Simulation summary

formula	symmetry	case	measured	method	remark	result
orthorhombic Ag$_{2}$F$_{12}$HfMo	Cmmm	-	-	rev-vdW-DF2	doubtful	b lattice parameter 7.305 Å; c lattice constant 9.541 Å
GeSi3C3Sn	Cm	+1% biaxial strain in the (100) plane, other dimensions held	-	DFT-PBE	-	electronic density of states near the Fermi level (within about 0.2 eV) 0.129 states/eV per atom; strain energy 2.846 meV per atom; average in-plane stress (σ$_{xx}$ + σ$_{yy}$)/2 (tensile > 0) 3.318 GPa
scheelite-type thorium orthogermanate	-	+1.5% biaxial strain in the (001) plane, other dimensions held	-	DFT-PBEsol	-	calculated energy gap 3.84 eV
rhombohedral TlGaTe$_{2}$ (thallium gallium ditelluride)	R$\bar{3}$m	-	-	DFT-PBE	-	ΔH$_{f}$ -0.22 eV/atom
monoclinic Li$_{7}$NaO$_{4}$	Cm	-	-	LAK	-	calculated smallest valence-to-conduction band gap at the same k-point 5.318 eV
zinc blende GeSi	-	-	-	GFN1-xTB (tight binding)	-	relative energy vs. the Pm polymorph 14.79 meV per atom
orthorhombic CsPbF$_{3}$ (caesium lead fluoride)	Amm2	-	-	DFT-PBE	-	relative energy vs. the Pm$\bar{3}$m polymorph -4.38 meV per atom
orthorhombic Mo$_{2}$N$_{4}$TaW	Pmm2	-	-	PET-OMAD-S (machine-learned potential)	-	volume per atom 10.1 Å³ per atom
orthorhombic CoGe$_{2}$Ti	Pmn2$_{1}$	-	-	DFT (LDA)	-	calculated energy gap 0.00 eV
Mo2SeTe3	P3m1	-	-	HSE06@PBE	-	calculated energy gap 1.02 eV
cubic Ba$_{2}$HfO$_{6}$Zr	Fm$\bar{3}$m	-	-	DFT-HSE06	-	calculated smallest valence-to-conduction band gap at the same k-point 4.932 eV
hexagonal AlN$_{3}$Nb$_{2}$	P$\bar{6}$m2	-	-	RPBE	-	calculated energy gap 0.00 eV
In2PSb	P3m1	-2.4% biaxial strain in the (10-10) plane	-	SevenNet-0 (machine-learned potential)	-	volume per atom 30.8 Å³ per atom
monoclinic Fe$_{3}$Ge$_{5}$HfMn$_{3}$Si	P2	+0.8% biaxial strain in the (100) plane	-	AM05	-	net spin moment 0.74 μB/atom
AlN	P-6m2	-	-	rev-vdW-DF2	-	m$_{e}$* 0.21 m₀
clinoenstatite (MgSiO3)	P21/c	+2.25% shear strain between [010] and [001]	unstrained MgSiO3 (enstatite, Pbca): band gap 8.8 eV (300 K, normal-incidence specular reflectance)	HSE06@PBE	-	calculated energy gap 6.49 eV
CdI2-type magnesium dibromide	-	+0.5% biaxial strain in the (0001) plane	unstrained MgBr2 (P-3m1): band gap 8.2 eV	HSE06@PBE	-	calculated energy gap 5.48 eV
monoclinic BIn$_{4}$P$_{5}$	Cm	-1% biaxial strain in the (001) plane	-	DFT-r2SCAN	-	distance from In to its farthest first-shell neighbor 2.564 Å; ε$_{⊥}$ (normal to the (001) plane) 0.767 %
monoclinic AlCu$_{3}$Ni$_{2}$	Pm	+2.4% biaxial strain in the (001) plane	-	DFT-PBE	-	electronic density of states near the Fermi level (within about 0.4 eV) 0.777 states/eV per atom; spin polarization P close to the Fermi level -26.82 %; maximum atom-resolved spin moment 0.389 μ_B; strain energy 11.14 meV per atom; average in-plane stress (σ$_{xx}$ + σ$_{yy}$)/2 (tensile > 0) 5.907 GPa
ClIn$_{2}$Sb	-	ultrathin sheet	-	DFT-PBEsol	-	m$_{e}$* 0.27 m₀
triclinic CdGeO$_{7}$SiSn	P1	-1% biaxial strain in the (001) plane	-	DFT-PBE	-	strain energy 1.812 meV per atom; average in-plane stress (σ$_{xx}$ + σ$_{yy}$)/2 (tensile > 0) -2.071 GPa
monoclinic C$_{2}$HfTa	C2/m	-	-	PET-MAD-S 1.6 (machine-learned potential)	-	wavenumber of the lowest-lying optical phonon at the Brillouin zone centre (negative if imaginary) 87.14 cm⁻¹
ScInN2	C2/m	-	-	DFT-r2SCAN	-	directional harmonic mean hole mass ⟨1/m$_{h}$*⟩⁻¹ 0.614 m₀
rhombohedral MnO$_{3}$V	R3c	-	-	DFT-r2SCAN	doubtful: it relaxed to a cell whose proportions differ from the given one's by over 8%	electronic density of states near the Fermi level (within about 0.2 eV) 0.599 states/eV per atom; spin polarization P close to the Fermi level -23.82 %; maximum atom-resolved spin moment 3.409 μ_B